At the HSE06 level, an O vacancy near the interface of amorphous SiO2 on amorphous InGaZnO4 (model 2) (0.5 Å into the amorphous InGaZnO4 from interface 1, at a site bonded to 1 In + 1 Si + 1 Zn) (remark: one site in one model; a metastable level; the glass itself may hold the carrier; includes a wider rearrangement of the stack; not converged with the cell's size; this method missed its lab check; includes rebonding) shows a vertical charge transition level above the VBM of amorphous InGaZnO₄ (charge 0 → +1) of 1.09 eV, a Franck-Condon relaxation energy in charge state +1 after the vertical transition from 0 of 1.42 eV and a 1D configuration coordinate offset ΔQ, charge states +1/0 of 7.5 amu^½ Å.

According to HSE06, an O vacancy near the interface of amorphous HfO2 on amorphous InGaZnO4 (2.7 Å into the amorphous InGaZnO4 from interface 1, at a site bonded to 1 Ga + 1 In + 1 Zn) (remark: one site in one model; one charge is only metastable; the glass itself may hold the carrier; a lower structure may be missing; this method missed its lab check; includes rebonding) has a vertical charge transition level above the VBM of amorphous InGaZnO₄ (charge +1 → +2) of 1.51 eV, a Franck-Condon relaxation energy in charge state +2 after the vertical transition from +1 of 1.48 eV and a 1D configuration coordinate offset ΔQ, charge states +2/+1 of 18.3 amu^½ Å.

According to HSE06, interstitial O near the interface of amorphous Al2O3 on amorphous InGaZnO4 (3.9 Å into the amorphous InGaZnO4 from interface 1, bonded to 1 Ga + 2 O at charge +2, bonded to 1 Ga + 2 In at charge -2) (remark: one site in one model; a metastable level; the glass itself may hold the carrier; this method missed its lab check; includes rebonding) has a vertical charge transition level above the VBM of amorphous InGaZnO₄ (charge -1 → -2) of 3.42 eV, a Franck-Condon relaxation energy in charge state -2 after the vertical transition from -1 of 1.69 eV and a 1D configuration coordinate offset ΔQ, charge states -1/-2 of 12.3 amu^½ Å.